Computed values

Compound & Space group & Case & Functional & Remark & Result \\
\hline
diamond (carbon) & - & substitutional Se, energetically preferred configuration in each charge state & r²SCAN & - & relaxation volume (charge +1, Fermi level at the valence band top) 12.4 Å³; relaxation volume (charge +1, Fermi level at the conduction band bottom) 13.2 Å³; slope of the formation energy with tensile biaxial strain in the (001) plane (charge +1, Fermi level at the valence band top) -622 meV/%; slope of the formation energy with tensile strain under uniaxial stress along [110] (charge +1, Fermi level at the valence band top, minimum over orientations) -371 meV/%; slope of the formation energy with tensile strain under uniaxial stress along [110] (charge +1, Fermi level at the valence band top, maximum over orientations) -243 meV/% \\
cubic scandium sesquioxide & Ia$\bar{3}$ & H interstitial defect, energetically preferred configuration in each charge state & r²SCAN & not checked against measurements & relaxation volume (charge +1, Fermi level at the valence band top) 2.6 Å³; relaxation volume (charge +1, Fermi level at the conduction band bottom) 3.9 Å³; slope of the formation energy with tensile biaxial strain in the (001) plane (charge +1, Fermi level at the valence band top, minimum over orientations) -49 meV/%; slope of the formation energy with tensile biaxial strain in the (001) plane (charge +1, Fermi level at the valence band top, maximum over orientations) 3 meV/%; slope of the formation energy with tensile strain under uniaxial stress along [110] (charge +1, Fermi level at the valence band top, minimum over orientations) -29 meV/%; slope of the formation energy with tensile strain under uniaxial stress along [110] (charge +1, Fermi level at the valence band top, maximum over orientations) 11 meV/% \\
sinoite (disilicon dinitride oxide) & - & Ti interstitial defect, most stable configuration on the diffusion path & r²SCAN & a rival form or path lies close; not checked against measurements & relaxation volume (charge +2, Fermi level at the valence band top) -6.5 Å³; relaxation volume (charge +2, Fermi level at the conduction band bottom) 14.7 Å³ \\
InGaZnO$_{4}$ (indium gallium zinc oxide) & P2/m & Ir replacing Ga, cations ordered, energetically most favourable configuration at each charge & r²SCAN & not checked against measurements & relaxation volume (charge +2, Fermi level at the valence band top) 10.5 Å³; relaxation volume (charge +2, Fermi level at the conduction band bottom) 16.8 Å³; slope of the formation energy with tensile biaxial strain in the (001) plane (charge +2, Fermi level at the valence band top) 22 meV/%; slope of the formation energy with tensile strain under uniaxial stress along [100] (charge +2, Fermi level at the valence band top) -12 meV/% \\